Simulation summary

RuFe<sub>3</sub>Zn<sub>4</sub> intermetallic (No. 123), at the lattice parameters of RuFe<sub>3</sub>Al<sub>4</sub> by hybrid DFT (HSE06) (remark: doubtful: the cell isn't fully relaxed) → density of states within about 0.2 eV of the Fermi level 0.370 states/eV per atom, spin polarisation near the Fermi level -28.10 %, largest spin moment on one atom 3.265 μB
GaGeSbTe<sub>4</sub>, ultrathin sheet by r2SCAN+rVV10 → energy of formation -0.08 eV per atom
Zr<sub>6</sub>MnSn<sub>2</sub> intermetallic (No. 189), 8 GPa by DFT (PBEsol) → volume 19.5 Å³ per atom
Ga<sub>2</sub>GeIn<sub>2</sub>MgO<sub>8</sub> (No. 8) by SevenNet-0 (machine-learned potential) (remark: doubtful: it relaxed to a cell whose proportions differ from the given one's by over 8%) → volume 12.6 Å³ per atom